Simulation summary

YSc2In3N6 [C2/m] was studied in PBE, where its average volume per atom equals 13 Å³ per atom. Ga2NP [#156] was studied in PET-MAD-S 1.6 (machine-learned potential), where its average volume per atom equals 16 Å³ per atom.